Relaxed structures from a DFT study of Mo(N(CH3)2)4 adsorbed on Mo(110) precovered with 9.1 CO per nm²

They can include metastable forms and reference structures, such as a clean host or a free molecule. Learned potentials proposed many of the starting structures, and made any amorphous part.

A slab (C24H24Mo101N4O16), relaxed in rev-vdW-DF2 with the first 50 atoms held:
169
Lattice="13.6343 0 0 -4.5448 12.8545 0 0 0 30" pbc="T T F"
Mo 0 0 6
Mo 2.727 0 6
Mo 5.454 0 6
Mo 8.181 0 6
Mo 10.907 0 6
Mo -0.909 2.571 6
Mo 1.818 2.571 6
Mo 4.545 2.571 6
Mo 7.272 2.571 6
Mo 9.998 2.571 6
Mo -1.818 5.142 6
Mo 0.909 5.142 6
Mo 3.636 5.142 6
Mo 6.363 5.142 6
Mo 9.089 5.142 6
Mo -2.727 7.713 6
Mo 0 7.713 6
Mo 2.727 7.713 6
Mo 5.454 7.713 6
Mo 8.181 7.713 6
Mo -3.636 10.284 6
Mo -0.909 10.284 6
Mo 1.818 10.284 6
Mo 4.545 10.284 6
Mo 7.272 10.284 6
Mo 0.909 1.286 8.226
Mo 3.636 1.286 8.226
Mo 6.363 1.286 8.226
Mo 9.089 1.286 8.226
Mo 11.816 1.286 8.226
Mo 0 3.856 8.226
Mo 2.727 3.856 8.226
Mo 5.454 3.856 8.226
Mo 8.181 3.856 8.226
Mo 10.907 3.856 8.226
Mo -0.909 6.427 8.226
Mo 1.818 6.427 8.226
Mo 4.545 6.427 8.226
Mo 7.272 6.427 8.226
Mo 9.999 6.427 8.226
Mo -1.818 8.998 8.226
Mo 0.909 8.998 8.226
Mo 3.636 8.998 8.226
Mo 6.363 8.998 8.226
Mo 9.089 8.998 8.226
Mo -2.727 11.569 8.226
Mo 0 11.569 8.226
Mo 2.727 11.569 8.226
Mo 5.454 11.569 8.226
Mo 8.181 11.569 8.226
Mo 5.449 0.005 10.431
Mo 4.556 2.557 10.448
Mo 7.275 2.569 10.442
Mo 9.984 2.585 10.442
Mo 0.905 5.144 10.437
Mo 9.107 5.129 10.437
Mo 6.398 5.156 10.422
Mo 5.434 7.678 10.412
Mo 10.903 7.714 10.428
Mo -0.914 10.285 10.435
Mo 1.808 10.293 10.446
Mo 7.283 10.309 10.405
Mo -4.522 12.844 10.445
Mo -1.819 12.846 10.444
Mo 8.157 0.011 10.453
Mo 10.9 0.009 10.468
Mo 1.834 2.578 10.465
Mo 12.724 2.55 10.464
Mo 3.626 5.129 10.477
Mo -1.801 5.156 10.463
Mo -0.014 7.71 10.464
Mo 2.718 7.74 10.458
Mo 8.179 7.725 10.494
Mo 4.551 10.287 10.5
Mo 9.997 10.264 10.46
Mo 11.804 1.279 12.593
Mo 2.72 3.847 12.593
Mo -0.92 6.443 12.603
Mo 4.568 6.433 12.59
Mo 7.25 6.402 12.588
Mo 3.633 9.013 12.601
Mo 9.11 8.991 12.603
Mo 8.183 11.548 12.609
Mo 5.452 11.564 12.593
Mo 3.637 1.246 12.661
Mo 0.882 1.255 12.731
Mo 6.376 1.29 12.712
Mo 9.09 1.3 12.682
Mo 5.431 3.819 12.652
Mo -0.006 3.863 12.682
Mo 8.165 3.871 12.69
Mo 10.901 3.862 12.688
Mo 1.825 6.427 12.67
Mo 10.001 6.436 12.68
Mo -1.828 8.989 12.684
Mo 0.893 9.002 12.696
Mo -2.717 11.558 12.704
Mo -0.029 11.591 12.671
Mo 2.709 11.587 12.701
Mo 6.359 8.985 12.767
C 4.505 2.743 14.04
C 7.141 10.249 14.103
C 5.594 7.776 14.199
C 10.098 0.831 14.356
C 0.03 2.003 14.404
C 7.22 4.412 14.407
C -0.633 4.736 14.395
C 2.511 5.571 14.364
C 9.198 7.176 14.378
C 1.857 8.434 14.387
C 3.678 10.995 14.37
C -3.32 12.459 14.4
C 10.104 4.194 14.527
C -1.131 8.331 14.473
C 7.043 0.902 14.584
C 0.311 11.232 14.637
O 3.808 2.037 14.804
O 7.587 10.934 15.011
O 5.246 7.264 15.223
O 10.513 0.645 15.445
O -0.276 2.122 15.54
O 6.912 4.653 15.513
O -0.779 5.071 15.511
O 2.767 5.207 15.453
O 8.854 7.476 15.464
O 2.199 8.343 15.507
O 4.078 10.784 15.457
O -0.901 8.036 15.585
O -3.477 12.557 15.612
O 7.208 0.804 15.737
O 9.924 4.27 15.68
H -2.524 9.961 15.827
O 0.419 11.097 15.792
H 9.405 10.234 16.259
H 2.773 3.045 16.61
H 4.441 1.169 16.737
C -3.247 9.957 16.658
H 10.326 8.935 17.063
H 6.564 11.887 17.143
H 1.183 2.838 17.364
H 11.554 1.553 17.488
C 2.253 2.626 17.485
C 3.917 0.833 17.645
N 2.508 1.199 17.553
H 7.848 10.751 17.613
N -2.819 10.866 17.725
H -0.499 12.6 17.722
Mo -3.396 12.689 17.717
N 8.324 12.8 17.848
H -0.88 10.067 17.94
C 7.369 11.703 17.87
C 12.309 1.234 18.223
H -0.549 2.011 18.256
H 2.632 3.143 18.386
H 4.392 1.317 18.518
C -1.766 10.293 18.559
H 6.924 11.621 18.88
H -2.116 9.346 19.003
H 11.844 1.164 19.224
H -1.478 10.986 19.357
N -3.19 12.795 19.692
H 2.672 1.578 19.917
H 9.109 11.168 19.952
C 2.227 0.771 20.502
C -3.955 11.893 20.544
H 3.046 0.176 20.955
H -3.283 11.331 21.22
H 8.977 12.46 21.183
H 1.658 1.219 21.338

A slab (C24H24Mo101N4O16, net moment 1 μB), relaxed in rev-vdW-DF2 with the first 50 atoms held:
169
Lattice="13.6343 0 0 -4.5448 12.8545 0 0 0 30" pbc="T T F"
Mo 0 0 6
Mo 2.727 0 6
Mo 5.454 0 6
Mo 8.181 0 6
Mo 10.907 0 6
Mo -0.909 2.571 6
Mo 1.818 2.571 6
Mo 4.545 2.571 6
Mo 7.272 2.571 6
Mo 9.998 2.571 6
Mo -1.818 5.142 6
Mo 0.909 5.142 6
Mo 3.636 5.142 6
Mo 6.363 5.142 6
Mo 9.089 5.142 6
Mo -2.727 7.713 6
Mo 0 7.713 6
Mo 2.727 7.713 6
Mo 5.454 7.713 6
Mo 8.181 7.713 6
Mo -3.636 10.284 6
Mo -0.909 10.284 6
Mo 1.818 10.284 6
Mo 4.545 10.284 6
Mo 7.272 10.284 6
Mo 0.909 1.286 8.226
Mo 3.636 1.286 8.226
Mo 6.363 1.286 8.226
Mo 9.089 1.286 8.226
Mo 11.816 1.286 8.226
Mo 0 3.856 8.226
Mo 2.727 3.856 8.226
Mo 5.454 3.856 8.226
Mo 8.181 3.856 8.226
Mo 10.907 3.856 8.226
Mo -0.909 6.427 8.226
Mo 1.818 6.427 8.226
Mo 4.545 6.427 8.226
Mo 7.272 6.427 8.226
Mo 9.999 6.427 8.226
Mo -1.818 8.998 8.226
Mo 0.909 8.998 8.226
Mo 3.636 8.998 8.226
Mo 6.363 8.998 8.226
Mo 9.089 8.998 8.226
Mo -2.727 11.569 8.226
Mo 0 11.569 8.226
Mo 2.727 11.569 8.226
Mo 5.454 11.569 8.226
Mo 8.181 11.569 8.226
Mo 5.436 0.005 10.436
Mo 4.564 2.565 10.431
Mo 9.992 2.566 10.437
Mo 9.095 5.138 10.437
Mo -1.802 5.195 10.388
Mo 0.901 5.163 10.45
Mo -2.729 7.729 10.438
Mo 2.714 7.682 10.418
Mo 8.194 7.695 10.44
Mo 7.262 10.248 10.43
Mo -3.633 10.28 10.437
Mo 4.562 10.302 10.407
Mo 3.612 12.834 10.435
Mo -1.82 12.852 10.426
Mo 0.003 0.008 10.471
Mo 10.919 0.018 10.486
Mo 1.805 2.57 10.48
Mo 7.277 2.574 10.456
Mo 12.7 2.578 10.458
Mo 3.652 5.116 10.473
Mo 6.393 5.122 10.465
Mo 5.448 7.694 10.505
Mo -0.005 7.758 10.461
Mo -0.925 10.306 10.452
Mo 1.819 10.276 10.504
Mo 9.033 1.247 12.607
Mo 0.876 1.282 12.615
Mo 3.644 1.297 12.643
Mo 2.727 3.834 12.61
Mo 10.96 3.946 12.564
Mo 4.553 6.417 12.605
Mo 1.833 6.459 12.585
Mo 0.904 9.016 12.606
Mo 6.385 8.988 12.581
Mo 5.454 11.525 12.582
Mo 2.711 11.559 12.588
Mo 6.365 1.261 12.687
Mo 11.737 1.276 12.721
Mo 5.469 3.837 12.7
Mo -0.001 3.889 12.677
Mo -0.909 6.447 12.708
Mo 7.307 6.407 12.709
Mo 10.007 6.452 12.663
Mo -1.831 9.003 12.698
Mo 9.088 9.028 12.692
Mo -2.734 11.592 12.701
Mo -0.027 11.583 12.7
Mo 8.21 11.604 12.661
Mo 8.221 3.813 12.784
Mo 3.648 9.001 12.778
C 10.095 2.66 13.844
C 4.473 10.229 14.143
C 2.896 7.808 14.234
C 0.882 3.055 14.281
C 4.433 4.395 14.339
C 8.547 12.711 14.318
C -0.098 5.741 14.425
C 6.406 7.095 14.381
C 0.898 10.938 14.378
C 7.202 0.778 14.469
O 10.277 1.512 14.458
C -1.179 8.409 14.524
C 8.395 9.68 14.491
C 4.055 1.07 14.621
C 7.446 4.192 14.618
C 9.623 6.725 14.646
C -2.202 11.252 14.631
O 4.956 10.895 15.033
O 2.592 7.331 15.283
O 13.22 0.252 15.431
O 1.193 2.74 15.38
O 4.007 4.611 15.419
O 6.051 7.369 15.467
O 1.262 10.678 15.464
O 7.535 0.58 15.571
O 0.188 5.6 15.558
O 8.121 9.857 15.614
H 11.66 4.387 15.749
O -0.94 8.299 15.664
O 4.212 0.992 15.771
O 7.226 4.297 15.759
O 9.488 6.809 15.798
O -2.072 11.183 15.786
H 11.857 2.662 16.165
C 11.44 3.619 16.507
H 10.34 3.521 16.579
H 3.031 3.085 17.081
H 6.934 12.808 17.227
H -1.53 6.09 17.492
H 2.213 1.614 17.641
H 2.052 5.253 17.554
N 11.993 3.996 17.805
H -4.236 12.261 17.802
C 2.555 2.608 17.949
H 10.765 1.414 17.958
C 11.456 0.581 18.134
C 11.658 5.365 18.193
H 10.562 5.501 18.167
N 12.804 1.068 18.431
N 1.447 3.424 18.434
C 1.784 4.843 18.542
H 3.315 2.499 18.745
Mo -0.379 2.902 18.742
C -4.432 12.844 18.718
H 0.936 5.42 18.939
H 6.528 12.826 18.971
H 1.071 0.391 19.08
H 2.643 4.977 19.224
H -1.615 5.578 19.208
H 8.794 12.168 19.49
H 10.868 3.441 20.371
N -0.671 3.321 20.621
H 1.353 3.231 21.208
C 11.614 3.359 21.173
C 0.351 3.221 21.655
H 11.392 2.45 21.763
H 11.498 4.232 21.842
H 0.239 2.295 22.25
H 0.27 4.076 22.352

A slab (C24H24Mo101N4O16), relaxed in rev-vdW-DF2 with the first 50 atoms held:
169
Lattice="13.6343 0 0 -4.5448 12.8545 0 0 0 30" pbc="T T F"
Mo 0 0 6
Mo 2.727 0 6
Mo 5.454 0 6
Mo 8.181 0 6
Mo 10.907 0 6
Mo -0.909 2.571 6
Mo 1.818 2.571 6
Mo 4.545 2.571 6
Mo 7.272 2.571 6
Mo 9.998 2.571 6
Mo -1.818 5.142 6
Mo 0.909 5.142 6
Mo 3.636 5.142 6
Mo 6.363 5.142 6
Mo 9.089 5.142 6
Mo -2.727 7.713 6
Mo 0 7.713 6
Mo 2.727 7.713 6
Mo 5.454 7.713 6
Mo 8.181 7.713 6
Mo -3.636 10.284 6
Mo -0.909 10.284 6
Mo 1.818 10.284 6
Mo 4.545 10.284 6
Mo 7.272 10.284 6
Mo 0.909 1.286 8.226
Mo 3.636 1.286 8.226
Mo 6.363 1.286 8.226
Mo 9.089 1.286 8.226
Mo 11.816 1.286 8.226
Mo 0 3.856 8.226
Mo 2.727 3.856 8.226
Mo 5.454 3.856 8.226
Mo 8.181 3.856 8.226
Mo 10.907 3.856 8.226
Mo -0.909 6.427 8.226
Mo 1.818 6.427 8.226
Mo 4.545 6.427 8.226
Mo 7.272 6.427 8.226
Mo 9.999 6.427 8.226
Mo -1.818 8.998 8.226
Mo 0.909 8.998 8.226
Mo 3.636 8.998 8.226
Mo 6.363 8.998 8.226
Mo 9.089 8.998 8.226
Mo -2.727 11.569 8.226
Mo 0 11.569 8.226
Mo 2.727 11.569 8.226
Mo 5.454 11.569 8.226
Mo 8.181 11.569 8.226
Mo 2.712 0.009 10.448
Mo 5.429 0.004 10.436
Mo 4.561 2.561 10.435
Mo 9.099 5.134 10.443
Mo -1.805 5.189 10.39
Mo 0.917 5.169 10.423
Mo -2.728 7.732 10.436
Mo 2.722 7.689 10.415
Mo 8.2 7.693 10.441
Mo 0.001 7.754 10.448
Mo 7.261 10.249 10.426
Mo -3.637 10.287 10.44
Mo 4.562 10.295 10.41
Mo 3.61 12.827 10.424
Mo 10.908 0 10.461
Mo 13.623 0.018 10.486
Mo 1.815 2.572 10.483
Mo 7.278 2.572 10.453
Mo 10.003 2.559 10.457
Mo 12.719 2.577 10.47
Mo 3.652 5.123 10.464
Mo 6.394 5.124 10.454
Mo 5.45 7.695 10.502
Mo -0.929 10.306 10.453
Mo 1.814 10.272 10.501
Mo 9.025 1.225 12.578
Mo 2.722 3.835 12.594
Mo 0.003 3.86 12.648
Mo 10.972 3.952 12.594
Mo 1.83 6.422 12.575
Mo 4.56 6.421 12.604
Mo 0.904 9.001 12.598
Mo 6.385 8.995 12.579
Mo 2.712 11.548 12.583
Mo 5.458 11.53 12.588
Mo 0.872 1.316 12.697
Mo 3.621 1.3 12.678
Mo 6.355 1.255 12.676
Mo 5.469 3.838 12.68
Mo -0.911 6.432 12.67
Mo 7.295 6.41 12.708
Mo 10.01 6.443 12.66
Mo -1.826 8.998 12.689
Mo 9.082 9.012 12.681
Mo -2.749 11.589 12.707
Mo -0.029 11.582 12.697
Mo 8.187 11.607 12.655
Mo 11.764 1.284 12.797
Mo 8.206 3.819 12.796
Mo 3.643 8.993 12.793
C 9.872 2.754 13.813
C -0.697 2.603 14.144
C 4.485 10.219 14.145
C 2.805 7.79 14.19
C 9.088 12.533 14.243
C 4.43 4.391 14.309
C 0.935 10.893 14.337
C 7.242 0.72 14.417
O 10.187 1.601 14.404
C -0.285 5.614 14.394
C 6.364 7.074 14.373
C 8.32 9.657 14.448
C -1.129 8.316 14.473
C -2.041 11.067 14.536
C 4.225 0.886 14.573
C 7.377 4.173 14.608
C 9.533 6.829 14.599
O 4.977 10.905 15.019
O 2.425 7.243 15.188
O -0.844 2.543 15.401
O 4.02 4.599 15.399
O 1.295 10.631 15.425
O -4.293 12.796 15.385
O 7.595 0.513 15.514
O -0.095 5.386 15.534
O 6 7.331 15.461
O -0.882 8.188 15.611
O 8.011 9.849 15.563
O 4.44 0.732 15.71
H 2.411 2.542 15.743
O 7.14 4.274 15.748
O 9.376 6.947 15.749
O -1.873 10.974 15.687
H 10.063 4.286 15.966
H 10.926 0.87 16.232
H 7.234 12.193 16.517
H 1.603 1.285 16.693
H 10.094 2.664 16.704
H 2.069 5.095 16.7
C 2.082 2.272 16.765
C 10.204 3.735 16.911
C 11.375 0.241 17.004
H -2.026 6.12 17.112
N 1.163 3.283 17.257
H 2.977 2.202 17.407
Mo -0.684 2.781 17.444
N 11.51 4.044 17.476
H 9.408 4.043 17.61
C 1.76 4.559 17.608
N 12.427 0.942 17.732
H 6.038 12.785 17.71
H 9.189 12.153 17.918
C 11.629 5.414 17.957
H 1.039 5.19 18.143
H 2.657 4.408 18.234
H -1.064 5.555 18.501
C 13.217 0.036 18.558
H 10.78 5.65 18.622
H 0.335 0.576 19.146
H 8.01 12.337 19.247
N -0.427 3.066 19.403
H 1.672 2.833 19.542
H 11.132 3.289 19.759
C 0.801 3.012 20.178
C 12.06 3.082 20.302
H 0.958 3.95 20.744
H 11.949 2.099 20.8
H 0.749 2.195 20.923
H 12.193 3.839 21.096

A slab (C24H24Mo101N4O16, net moment 1 μB), relaxed in rev-vdW-DF2 with the first 50 atoms held:
169
Lattice="13.6343 0 0 -4.5448 12.8545 0 0 0 30" pbc="T T F"
Mo 0 0 6
Mo 2.727 0 6
Mo 5.454 0 6
Mo 8.181 0 6
Mo 10.907 0 6
Mo -0.909 2.571 6
Mo 1.818 2.571 6
Mo 4.545 2.571 6
Mo 7.272 2.571 6
Mo 9.998 2.571 6
Mo -1.818 5.142 6
Mo 0.909 5.142 6
Mo 3.636 5.142 6
Mo 6.363 5.142 6
Mo 9.089 5.142 6
Mo -2.727 7.713 6
Mo 0 7.713 6
Mo 2.727 7.713 6
Mo 5.454 7.713 6
Mo 8.181 7.713 6
Mo -3.636 10.284 6
Mo -0.909 10.284 6
Mo 1.818 10.284 6
Mo 4.545 10.284 6
Mo 7.272 10.284 6
Mo 0.909 1.286 8.226
Mo 3.636 1.286 8.226
Mo 6.363 1.286 8.226
Mo 9.089 1.286 8.226
Mo 11.816 1.286 8.226
Mo 0 3.856 8.226
Mo 2.727 3.856 8.226
Mo 5.454 3.856 8.226
Mo 8.181 3.856 8.226
Mo 10.907 3.856 8.226
Mo -0.909 6.427 8.226
Mo 1.818 6.427 8.226
Mo 4.545 6.427 8.226
Mo 7.272 6.427 8.226
Mo 9.999 6.427 8.226
Mo -1.818 8.998 8.226
Mo 0.909 8.998 8.226
Mo 3.636 8.998 8.226
Mo 6.363 8.998 8.226
Mo 9.089 8.998 8.226
Mo -2.727 11.569 8.226
Mo 0 11.569 8.226
Mo 2.727 11.569 8.226
Mo 5.454 11.569 8.226
Mo 8.181 11.569 8.226
Mo 5.446 0.009 10.436
Mo 8.161 0.01 10.447
Mo 7.278 2.569 10.44
Mo -1.812 5.141 10.431
Mo 3.65 5.123 10.438
Mo 9.11 5.128 10.449
Mo 0.93 5.175 10.431
Mo 6.388 5.156 10.431
Mo -2.721 7.7 10.437
Mo -0.015 7.738 10.422
Mo 5.437 7.688 10.407
Mo -0.915 10.283 10.434
Mo 1.805 10.301 10.44
Mo 7.29 10.317 10.414
Mo -1.808 12.84 10.435
Mo 0.016 0.02 10.48
Mo 1.817 2.555 10.471
Mo 4.548 2.567 10.464
Mo 10.001 2.57 10.453
Mo 12.712 2.587 10.454
Mo 2.721 7.727 10.47
Mo 8.175 7.719 10.508
Mo 4.549 10.276 10.504
Mo 9.995 10.261 10.452
Mo 6.35 12.851 10.457
Mo 0.934 1.286 12.601
Mo -0.914 6.418 12.633
Mo 1.789 6.42 12.589
Mo 4.562 6.423 12.591
Mo 7.256 6.405 12.584
Mo 3.62 9.001 12.592
Mo 9.092 8.98 12.596
Mo 8.176 11.548 12.616
Mo 5.441 11.555 12.597
Mo 3.618 1.261 12.656
Mo 6.38 1.293 12.703
Mo 9.085 1.269 12.688
Mo 11.799 1.271 12.658
Mo -0.014 3.814 12.677
Mo 5.415 3.793 12.687
Mo 10.887 3.845 12.702
Mo 2.706 3.923 12.704
Mo 8.158 3.861 12.684
Mo 10.02 6.412 12.705
Mo -1.821 9.012 12.687
Mo 0.891 8.992 12.684
Mo -2.705 11.583 12.693
Mo -0.011 11.575 12.669
Mo 2.695 11.578 12.694
Mo 6.357 8.994 12.821
C -0.798 2.639 14.079
C 4.473 2.723 14.101
C 5.482 7.759 14.144
C 7.218 10.231 14.148
C 1.783 8.246 14.331
C 9.872 0.605 14.435
C 7.215 4.41 14.397
C 1.93 4.601 14.438
C 9.102 7.067 14.372
C 3.536 10.864 14.386
C 10.078 4.108 14.529
C -2.568 9.58 14.485
C -3.081 12.51 14.453
C 6.983 0.896 14.601
C -1.369 6.546 14.6
C 0.385 11.273 14.64
O 12.478 1.72 14.832
O 3.887 1.932 14.855
O 4.985 7.069 15.009
O 7.72 10.939 15.001
O 2.158 7.949 15.411
O 1.326 0.069 15.538
O 10.126 0.305 15.536
O 6.919 4.665 15.504
O 1.67 4.891 15.548
O 8.751 7.305 15.472
O 3.857 10.58 15.479
O -2.878 9.684 15.612
O 9.858 4.16 15.679
O 7.121 0.79 15.752
O -1.535 6.574 15.756
O 0.524 11.175 15.79
H -0.214 3.8 16.539
H 0.271 8.648 16.683
H 11.748 4.287 16.919
C -0.991 3.804 17.321
H -1.391 8.696 17.315
H 12.397 2.756 17.57
C -0.334 8.729 17.597
H 9.062 5.603 17.659
H 9.614 8.123 17.826
H 2.026 7.424 17.938
H -0.114 9.706 18.062
H 1.535 3.983 18.283
N -0.509 4.5 18.513
H 10.109 4.468 18.541
N 0.003 7.656 18.528
C 9.636 5.457 18.588
N 10.64 6.51 18.723
C 1.43 7.608 18.847
C 10.061 7.851 18.797
C 0.728 3.917 19.032
H -2.806 8.599 19.043
Mo -1.142 6.22 19.093
H 0.566 2.849 19.262
H 1.749 8.574 19.278
H 8.937 5.48 19.443
H 1.64 6.817 19.581
H 9.276 7.89 19.573
H 1.046 4.429 19.951
N -0.889 6.17 21.023
H -1.443 4.136 21.168
H -0.342 8.197 21.232
C -1.322 5.019 21.809
C -0.699 7.359 21.844
H 11.35 5.215 22.319
H -1.639 7.665 22.342
H -0.572 4.785 22.587
H 0.046 7.159 22.635

A slab (C24H24Mo101N4O16), relaxed in rev-vdW-DF2 with the first 50 atoms held:
169
Lattice="13.6343 0 0 -4.5448 12.8545 0 0 0 30" pbc="T T F"
Mo 0 0 6
Mo 2.727 0 6
Mo 5.454 0 6
Mo 8.181 0 6
Mo 10.907 0 6
Mo -0.909 2.571 6
Mo 1.818 2.571 6
Mo 4.545 2.571 6
Mo 7.272 2.571 6
Mo 9.998 2.571 6
Mo -1.818 5.142 6
Mo 0.909 5.142 6
Mo 3.636 5.142 6
Mo 6.363 5.142 6
Mo 9.089 5.142 6
Mo -2.727 7.713 6
Mo 0 7.713 6
Mo 2.727 7.713 6
Mo 5.454 7.713 6
Mo 8.181 7.713 6
Mo -3.636 10.284 6
Mo -0.909 10.284 6
Mo 1.818 10.284 6
Mo 4.545 10.284 6
Mo 7.272 10.284 6
Mo 0.909 1.286 8.226
Mo 3.636 1.286 8.226
Mo 6.363 1.286 8.226
Mo 9.089 1.286 8.226
Mo 11.816 1.286 8.226
Mo 0 3.856 8.226
Mo 2.727 3.856 8.226
Mo 5.454 3.856 8.226
Mo 8.181 3.856 8.226
Mo 10.907 3.856 8.226
Mo -0.909 6.427 8.226
Mo 1.818 6.427 8.226
Mo 4.545 6.427 8.226
Mo 7.272 6.427 8.226
Mo 9.999 6.427 8.226
Mo -1.818 8.998 8.226
Mo 0.909 8.998 8.226
Mo 3.636 8.998 8.226
Mo 6.363 8.998 8.226
Mo 9.089 8.998 8.226
Mo -2.727 11.569 8.226
Mo 0 11.569 8.226
Mo 2.727 11.569 8.226
Mo 5.454 11.569 8.226
Mo 8.181 11.569 8.226
Mo 4.558 2.609 10.415
Mo 3.618 5.138 10.446
Mo 9.112 5.132 10.449
Mo 2.743 7.721 10.416
Mo 5.444 7.73 10.419
Mo 10.89 7.683 10.414
Mo 9.984 10.249 10.444
Mo -0.899 10.314 10.421
Mo 7.27 10.283 10.437
Mo -1.848 12.839 10.415
Mo 3.65 12.838 10.446
Mo 0.014 0.02 10.461
Mo 5.454 0.013 10.483
Mo 7.282 2.549 10.461
Mo -0.9 2.57 10.455
Mo 1.815 2.576 10.492
Mo 10.013 2.562 10.453
Mo -1.785 5.132 10.459
Mo 0.913 5.134 10.463
Mo 6.376 5.151 10.462
Mo -0.004 7.705 10.491
Mo 8.154 7.72 10.468
Mo 1.819 10.261 10.459
Mo 4.564 10.279 10.466
Mo 6.368 12.846 10.451
Mo 6.345 1.296 12.592
Mo 2.741 3.855 12.626
Mo 5.432 3.865 12.601
Mo -0.906 6.444 12.6
Mo 4.486 6.381 12.637
Mo 7.255 6.423 12.598
Mo 10.016 6.438 12.573
Mo 0.91 8.982 12.596
Mo 9.114 9.024 12.618
Mo -2.742 11.582 12.649
Mo -0.047 11.584 12.618
Mo 0.941 1.271 12.706
Mo 3.639 1.345 12.676
Mo 9.09 1.276 12.687
Mo 11.855 1.281 12.684
Mo 0.032 3.83 12.665
Mo 8.174 3.87 12.688
Mo 10.938 3.854 12.667
Mo 1.783 6.366 12.7
Mo -1.805 9.009 12.714
Mo 3.602 8.961 12.693
Mo 2.712 11.549 12.668
Mo 5.463 11.566 12.701
Mo 8.204 11.565 12.663
Mo 6.357 8.964 12.786
C 2.743 0.023 14.073
C 0.737 5.404 14.104
C 4.307 2.486 14.213
C -2.52 7.831 14.215
C 7.624 8.181 14.239
C 1.689 12.268 14.234
C 7.216 4.654 14.291
C -0.86 9.919 14.263
C 8.166 1.954 14.364
C 10.239 4.556 14.433
C 2.598 9.335 14.406
C 11.174 1.854 14.502
C 4.624 12.125 14.465
C 3.996 6.207 14.603
C 5.445 9.369 14.56
C 7.62 11.886 14.572
H 0.857 2.134 14.818
O 0.126 4.671 14.896
O 4.515 2.85 15.336
O 10.953 7.473 15.339
O 8.005 7.973 15.346
O 1.33 12.568 15.321
O 6.88 4.944 15.381
O -0.568 10.162 15.389
O -1.746 12.78 15.351
O 7.823 2.059 15.484
O 2.236 9.414 15.521
H -3.374 11.112 15.521
O 10.008 4.801 15.551
O 4.397 12.245 15.607
H 0.268 0.665 15.719
O 10.972 1.973 15.651
O 3.806 6.113 15.746
O 5.243 9.447 15.706
O 7.426 11.968 15.723
C 0.566 1.713 15.842
H -0.314 2.302 16.143
H 2.411 3.79 16.381
H -2.942 9.652 16.453
C -3.447 10.63 16.502
H 9.123 10.461 16.73
N 1.637 1.863 16.782
H 6.158 1.173 17.167
C 1.917 3.229 17.192
Mo 2.638 0.262 17.318
H 0.98 3.754 17.447
H 1.481 11.506 17.431
N -2.835 11.438 17.56
H 4.773 2.14 17.705
N 4.491 0.042 17.769
C 5.339 1.218 17.902
H -0.073 10.79 17.921
H 2.591 3.236 18.059
C 0.604 11.635 18.086
H 0.299 1.424 18.765
H -2.848 9.759 18.815
H 5.775 1.268 18.916
C -3.127 10.826 18.859
H 9.426 10.876 19.077
H 0.954 11.64 19.136
N 2.291 0.835 19.197
C 0.978 1.316 19.617
H -2.566 11.3 19.668
H 4.134 0.324 20.105
H 1.064 2.286 20.139
H 0.525 0.603 20.331
C 3.16 0.746 20.36
H 3.306 1.746 20.811
H 2.7 0.111 21.142
